First-principles data

Pt (platinum) (space group Fm-3m, cubic), La substituting for Pt at the unstable stacking fault for 1/6[11-2] slip on (111)
functional: PBEsol on r2SCAN geometries
remark: not checked against measurements
segregation energy at the site closest to the fault plane (negative = bound): -0.465 eV